Calculated properties

Ga4YBa (space group P6/mmm) was studied in PBE, where its volume equals 24.9 Å³/atom.
Within vdW-DF-cx, ReO2I2 (space group I4/mmm) is found to have a net magnetic moment of 0.00 μB/atom.
The (111) facet of NbZr (space group Pm-3m) was studied in r2SCAN, where its work function equals 3.57 eV.
Pt3P2 (space group Ibam) (compare: mixture) was studied in LDA against the same mixture, where its energy in LDA above the mixture of its competing phases equals 98 meV per atom.
LiInSe2 (space group Pna21) was studied in r2SCAN, where its computed least direct gap equals 2.17 eV. In the lab, it shows a band gap of 2.83 eV (298 K).
The (0001) facet of CdGeI (space group P-3m1) was studied in r2SCAN+D4, where its surface energy equals 0.08 J/m2.
Al2O3: α-Al2O3 with 1 C, 2 O and 2 H added, and 1 Al removed, in charge state −1, structure 1027c6 was studied in our DFT code (PBEsol), where its energy from the start equals -2.84 eV.
Within r2SCAN, Cs6LaScAs4O16 (space group Pm) is found to have a volume of 18.4 Å³/atom.
the F–Al pair in polar HfO2 with F on a 3-fold site for Δμ(O) = −3.9 eV was studied in VASP (PBEsol, Makov-Payne), where its optical depth of the first electron equals 0.755 eV and its binding energy equals 0.512 eV.
Within r2SCAN, RhOF (space group Pmn2_1) is found to have a volume of 11.1 Å³/atom.
Within r2SCAN+rVV10, CrMoO6 (space group C2) is found to have a density of 3.43 g/cm³, an energy above competing phases of 88 meV/atom and a cohesive energy of 5.16 eV/atom.
Within r2SCAN, Ca3Ni8Ag (space group R-3m) is found to have a density of 6.45 g/cm³, an energy above competing phases of 28 meV/atom, a cohesive energy of 3.97 eV/atom and a states at Fermi level of 0.66 per eV per atom.
Within VASP (PBEsol with hybrid band edges), aluminum-doped GeO2 with a dopant concentration of 10^15.6 cm⁻³, annealed at 700 °C after growth at 1300 °C, an anion share of 1 and a hydrogen partial pressure of 10^0 bar (remark: hydrogen from H2 or its compound with the anion, whichever gives it the lower chemical potential) is found to have an acceptor level of 0.313 eV.
AlIn3Sb4 at +1.15% strain was studied in golden rule with model ε(q) on k·p from HSE with spin-orbit coupling, exact exchange interpolated by composition, where its log10 of the direct hole Auger coefficient Cp equals -29.56 cm⁶/s.
Within r2SCAN, SnNiMg (space group Pnma) is found to have a net magnetic moment of 0.00 μB/atom.
double perovskite Ba2MgWO6 (space group Fm-3m) was studied in r2SCAN, where its formation energy equals -3.01 eV/atom.
Si: silicon with 1 C and 3 O added, and 1 Si removed, structure 5d5290 was studied in our DFT code (PBEsol), where its energy from the start equals 0.03 eV.
Within PET-MAD, the (112) facet of ZnLaSb2 (space group P4/nmm) is found to have a transition-state energy for splitting NH3 by a learned potential, which relaxed the structures of 0.27 eV, an adsorption energy of whole NH3 by a learned potential, which relaxed the structures of -1.03 eV and an energy of NH3's fragments side by side by a learned potential, which relaxed the structures of 0.04 eV.
Within r2SCAN+rVV10, Pb3I4Br2 (space group R-3m) is found to have a net magnetic moment of 0.00 μB/atom.
Within r2SCAN+U, at the ground state's structure, BaHBr (space group P4/nmm) is found to have an estimated depth of Eu²⁺'s 5d level below the conduction band of 0.06 eV.
a sample of Cu2O grown at 1100 °C (anion share 0.85) with 10^15 N and 10^20.7 Ag dopant atoms per cubic centimeter was studied in HSE06 defect energies in mass-action equilibrium, where its log10 of the compensating charge per cm³ equals 15.53.
CdCs2S2 (space group I4/mmm) was studied in r2SCAN+rVV10, where its formation energy equals -1.05 eV/atom.
Within RPBE, the (001) facet of ZrThSb (space group I4/mmm) is found to have an adsorption energy of N by RPBE of -1.40 eV.
(Mg, Ag)-codoped CuAlO2 (10^20.7 and 10^17.4 cm⁻³, respectively) grown at 1100 °C and a hydrogen partial pressure of 10^−0.5 bar with anion share 0.7 and copper share 1 was studied in VASP (PBEsol with hybrid band edges) (remark: hydrogen from H2 or its compound with the anion, whichever gives it the lower chemical potential), where its supersaturation equals -0.0778 eV.